When selenium monosulfide (C2) is calculated with r2SCAN, the powder SHG coefficient is 21.9 pm/V, the maximum second-order NLO coefficient d for co-polarized fundamental and SH waves is 30.9 pm/V and the Miller's delta is 0.122 pm/V.